Simulation summary

## orthorhombic Ru2 Si1 Zr1 (space group Cmcm)
DFT (r2SCAN) results
perceptual lightness L*: 78
a* (CIELAB colour): 1
CIELAB yellow-blue coordinate b*: 1
C*: 1

## Fr3MgH5 (space group I4/mcm)
r²SCAN+rVV10 results
atomic volume: 25 Å³/atom

## orthorhombic Ir1 Ni2 (space group Cmcm)
DFT (r2SCAN) results
average spin moment ms per Ir site including the moments it induces: 0.58 Bohr magnetons

## rhombohedral Au2 Zn7 Zr3 (space group R-3m)
DFT (r2SCAN) results
calculated energy gap including spin-orbit interaction: 0.00 eV

## monoclinic Eu1 H2 I1 O2 (space group P2_1/m)
r²SCAN+rVV10 results
magnetic moment per atom: 1.0 μ_B/atom

## orthorhombic Co2 In4 Zr5 (space group Pbam)
DFT (r2SCAN) results
average Bader volume of Zr: 16.5 Å3
average Bader volume of Co: 18.5 Å3
average Bader volume of In: 24.5 Å3

## tetragonal Ca2 Cu4 P1 Si3 (space group P4mm)
DFT (r2SCAN) results
incompressibility: 102 GPa

## trigonal Br6 Dy1 Ge1 Rb1 (space group P312)
r²SCAN+rVV10 shifted to the HSE06 gap results
refractive index extrapolated to infinite wavelength: 1.92
high-frequency dielectric constant: 3.67
refractive index at 589 nm: 1.99
birefringence in the long-wavelength limit: 0.043
refractive-index anisotropy at 589 nm: 0.058
νd: 18

## trigonal Np1 O6 Y1 Zn1 (space group P-31c)
DFT (r2SCAN) results
Np–O nearest-neighbor distance: 2.02 Å
Zn–O nearest-neighbor distance: 2.10 Å
Y–O nearest-neighbor distance: 2.29 Å

## hexagonal MoN2 (molybdenum dinitride) (space group P6_3/mmc)
DFT (r2SCAN) results
average QTAIM charge of Mo: 1.70 e
average QTAIM charge of N: -0.85 e

## TiNiCuGa (space group F-43m)
DFT (r2SCAN) results
bare conduction-electron plasma energy Ep: 3.23 eV
lowest plasmon energy ħω_pl: 15.50 eV
interband transition threshold: 0.41 eV
solar absorptivity of the opaque material: 49 %
light transmittance τv of a 10 nm layer: 29 %
average imaginary part of the interband relative permittivity (800–2500 nm): 32

## tetragonal Hf2 Ir2 Y1 (space group I4/mmm)
DFT (r2SCAN) results
450 nm reflectance: 38 %
550 nm reflectance: 45 %
633 nm reflectance: 47 %
650 nm reflectance: 48 %